A neutral Si-on-Cr antisite in VCrFeSi (F-43m) (32-atom cell, from the pure elements) was studied in PBEsol, where its formation energy equals 0.53 eV. Within PET-OMAD-S (machine-learned potential), the (110) surface of BaY4In5 (P4/mmm) (8.0 Å film) is found to have a surface energy of 0.79 J/m2. A (001) surface slab of calcium magnesium sulfide CaMgS2 (about 8 Å thick (on the ordered crystal's own axes), with Mn for the outermost Mg) was studied in r²SCAN, where its ionization energy equals 4.57 eV. Indium replacing germanium in GeRu4Si3 (P4/mmm) (1 in 4) was studied in HSE06 (remark: doubtful), where its substitution energy equals 1.08 eV. Within PBEsol, neutral antisite silver on the antimony sublattice in Ag2SbSnTe4 (P2/m) (32-atom cell, from the pure elements) is found to have a formation energy of 0.49 eV. Strontium replacing lanthanum (14-fold site) in La-Rh-Sn compound LaRhSn2 (C2/m) (1 in 8) was studied in r²SCAN, where its substitution energy equals 0.70 eV. Within r²SCAN, the zirconium titanium cobalt germanide Zr3TiCo4Ge4 (Pm) is found to have a density of 7.862 g/cm³, a mean distance to the nearest neighbour of 2.478 Å, a lattice constant a of 6.471 Å, a lattice constant b of 3.890 Å, a lattice constant c of 7.113 Å and a β of the conventional cell of 90.11 °. GeNi2S4 (Fd-3m) was studied in r2SCAN+rVV10, where its formation energy equals -0.41 eV/atom. Within PBEsol+D3, Cd2Se2Te3Zn3 (Cm) (remark: doubtful: it includes the strain energy of another functional's geometry) is found to have a formation energy of -0.34 eV/atom. A neutral titanium vacancy (5-fold site) in O8SiTi3 (Cm) (36-atom cell, from the pure elements) was studied in vdW-DF-C09 (remark: doubtful: it includes the strain energy of another functional's geometry), where its formation energy equals 15.09 eV. Within HSE06, neutral antisite palladium on the gallium sublattice (site 3 of 3) in Ca-Pd-Au-Ga compound Ca2Pd3AuGa4 (P-4m2) (30-atom cell, from the pure elements) (remark: doubtful: it includes the strain energy of another functional's geometry) is found to have a formation energy of 0.27 eV. Calcium replacing magnesium in CMgSc2Sn (P2/m) (1 in 6) was studied in PBEsol, where its density of states within about 0.4 eV of the Fermi level equals 0.206 states/eV per atom. The (10-11) facet of barium silicide (P6/mmm) (14.5 Å film) was studied in PBEsol, where its work function equals 3.22 eV. VCrPt2 (P4/mmm) was studied in r²SCAN (remark: doubtful), where its density of states within about 0.4 eV of the Fermi level equals 0.774 states/eV per atom, its spin polarisation near the Fermi level equals -21.91 % and its largest spin moment on one atom equals 2.978 μB. Within SevenNet-0 (machine-learned potential), a neutral O interstitial in CsRbK2OI2 (I4mm) (35-atom cell, from the pure elements) is found to have a formation energy of -1.06 eV. A (110) film of VWFe2 (about 8 Å thick, with Ni for the outermost Fe) was studied in r²SCAN, where its work function equals 4.41 eV.